{"formula": "Ge1 N2 O1 Si1", "sg": "No. 8", "case": "(100) biaxial strain, ε = -0.8%", "xc": "DFT (PBE)", "remark": "doubtful", "shortest Ge–neighbor distance in the first coordination shell [Å]": 1.788}
{"formula": "Ge1 N8 Si2 Sn2 Zr1", "sg": "No. 6", "xc": "DFT (PBE)", "shortest Ge–neighbor distance in the first coordination shell [Å]": 1.837, "maximum first-shell Ge–neighbour separation r_max [Å]": 1.908}
{"formula": "CdIn2GeO6", "sg": "P-6m2", "case": "at 15 GPa", "xc": "DFT (PBE)", "remark": "doubtful", "shortest Ge–neighbor distance in the first coordination shell [Å]": 1.767}
{"formula": "Ge2 Sb2 Se2 Te3", "sg": "No. 8", "xc": "DFT (PBE)", "shortest Ge–neighbor distance in the first coordination shell [Å]": 2.559, "maximum first-shell Ge–neighbour separation r_max [Å]": 3.477}
{"formula": "In2GeSiO7", "sg": "Cm", "xc": "DFT (PBE)", "shortest Ge–neighbor distance in the first coordination shell [Å]": 1.754, "maximum first-shell Ge–neighbour separation r_max [Å]": 1.772}
{"formula": "Bi1 Ge1 Sb1 Te4", "sg": "No. 12", "xc": "DFT (r2SCAN)", "shortest Ge–neighbor distance in the first coordination shell [Å]": 2.943, "maximum first-shell Ge–neighbour separation r_max [Å]": 2.995}
{"formula": "Ge1 Si7", "sg": "No. 8", "xc": "DFT (PBEsol)", "shortest Ge–neighbor distance in the first coordination shell [Å]": 2.391, "maximum first-shell Ge–neighbour separation r_max [Å]": 2.405}
{"formula": "Ge1 O6 Si2", "sg": "No. 5", "xc": "DFT (PBE)", "shortest Ge–neighbor distance in the first coordination shell [Å]": 1.745, "maximum first-shell Ge–neighbour separation r_max [Å]": 1.747}
{"formula": "Ge1 O4 Si1", "sg": "No. 5", "xc": "DFT (PBE)", "shortest Ge–neighbor distance in the first coordination shell [Å]": 1.742, "maximum first-shell Ge–neighbour separation r_max [Å]": 1.759}
{"formula": "Ge1 Pt4 Si3", "sg": "No. 6", "xc": "DFT (PBEsol)", "shortest Ge–neighbor distance in the first coordination shell [Å]": 2.504, "maximum first-shell Ge–neighbour separation r_max [Å]": 2.909}
{"formula": "Ge1 Si2", "sg": "No. 12", "xc": "DFT (PBEsol)", "shortest Ge–neighbor distance in the first coordination shell [Å]": 2.393, "maximum first-shell Ge–neighbour separation r_max [Å]": 2.431}
{"formula": "Ge1 N1 Na1 O1", "sg": "No. 29", "case": "+3% [001]/[010] shear strain", "xc": "DFT (PBEsol)", "remark": "doubtful", "shortest Ge–neighbor distance in the first coordination shell [Å]": 1.750}
{"formula": "Ge1 Pt8 Si7", "sg": "No. 6", "xc": "DFT (PBEsol)", "shortest Ge–neighbor distance in the first coordination shell [Å]": 2.489, "maximum first-shell Ge–neighbour separation r_max [Å]": 2.889}
{"formula": "Ge1 Si7 Sn4", "sg": "No. 6", "xc": "DFT (PBEsol)", "shortest Ge–neighbor distance in the first coordination shell [Å]": 2.416, "maximum first-shell Ge–neighbour separation r_max [Å]": 2.654}
{"formula": "Ge1 Pd4 Si3", "sg": "No. 6", "xc": "DFT (PBEsol)", "shortest Ge–neighbor distance in the first coordination shell [Å]": 2.500, "maximum first-shell Ge–neighbour separation r_max [Å]": 2.815}
{"formula": "Ge4 Ni2 Pd1 Pt1", "sg": "No. 6", "xc": "DFT (PBEsol)", "shortest Ge–neighbor distance in the first coordination shell [Å]": 2.369, "maximum first-shell Ge–neighbour separation r_max [Å]": 2.906}
{"formula": "SnGeSi6", "sg": "Pm", "xc": "DFT (PBEsol)", "shortest Ge–neighbor distance in the first coordination shell [Å]": 2.401, "maximum first-shell Ge–neighbour separation r_max [Å]": 2.565}
{"formula": "Zn2SnGeN4", "sg": "Pc", "xc": "DFT (PBEsol)", "shortest Ge–neighbor distance in the first coordination shell [Å]": 1.863, "maximum first-shell Ge–neighbour separation r_max [Å]": 1.902}
{"formula": "MgGeN2 (magnesium germanium nitride)", "sg": "No. 156", "case": "uniaxial strain ε = +1.6% along [0001]", "xc": "DFT (PBE)", "remark": "doubtful", "shortest Ge–neighbor distance in the first coordination shell [Å]": 1.791, "maximum first-shell Ge–neighbour separation r_max [Å]": 1.791}
{"formula": "Ge2 S5 Sb2", "sg": "No. 8", "xc": "DFT (r2SCAN)", "shortest Ge–neighbor distance in the first coordination shell [Å]": 2.375, "maximum first-shell Ge–neighbour separation r_max [Å]": 3.303}
{"formula": "Ge2 N2 O1", "sg": "No. 9", "xc": "DFT (PBEsol)", "shortest Ge–neighbor distance in the first coordination shell [Å]": 1.794, "maximum first-shell Ge–neighbour separation r_max [Å]": 1.859}
{"formula": "Ge2 S1 Se3", "sg": "No. 5", "xc": "DFT (PBE)", "shortest Ge–neighbor distance in the first coordination shell [Å]": 2.265, "maximum first-shell Ge–neighbour separation r_max [Å]": 2.401}
{"formula": "Ni8GeSi7", "sg": "Cm", "xc": "DFT (r2SCAN)", "shortest Ge–neighbor distance in the first coordination shell [Å]": 2.318, "maximum first-shell Ge–neighbour separation r_max [Å]": 2.698}
{"formula": "Ge1 Ru2 Si1", "sg": "No. 4", "xc": "DFT (PBEsol)", "shortest Ge–neighbor distance in the first coordination shell [Å]": 2.430, "maximum first-shell Ge–neighbour separation r_max [Å]": 2.993}